Task: estimate the r²SCAN+rVV10 result for lithium gallium ditelluride (LiGaTe2) in R3m, No. 160.
Answer: calculated HOMO-LUMO gap 0.000 eV

Q: What does PBEsol give for a F dopant on an O site in cuprite-type argentous oxide (1 of 8 replaced)?
A: The calculated HOMO-LUMO gap is 0.000 eV.

Task: estimate the HSE06 result for a Si dopant on a Ga site in GaAl2N3 in P6_3mc, No. 186 (dopant: Si, 25%).
Answer: calculated HOMO-LUMO gap 0.000 eV

Q: What does HSE06 give for a neutral Ta-site vacancy (site 2 of 3) in SrTaNO2 in C2/m, No. 12 (40-atom supercell)?
A: The calculated HOMO-LUMO gap is 0.088 eV and the maximum local spin moment is 0.886 Bohr magnetons.

Task: estimate the TASK result for a neutral Si-site vacancy (site 2 of 10) in SnGeSi10 in Cm, No. 8 (36-atom supercell).
Answer: calculated HOMO-LUMO gap 0.000 eV

Task: estimate the PBE result for the neutral Ge self-interstitial in SiGe in Pm, No. 6 (32-atom supercell).
Answer: calculated HOMO-LUMO gap 0.000 eV

Task: estimate the revPBE result for Al6O in R-3m.
Answer: calculated HOMO-LUMO gap 0.000 eV

Task: estimate the HSE06 result for a neutral Ge-site vacancy (site 6 of 15) in SnGe15 in P3m1, No. 156 (48-atom supercell) (remark: doubtful: the moment doesn't fit the electron count, so bands are partly filled on this k-mesh).
Answer: calculated HOMO-LUMO gap 0.000 eV, total magnetic moment per cell 0.981 Bohr magnetons and maximum local spin moment 0.100 Bohr magnetons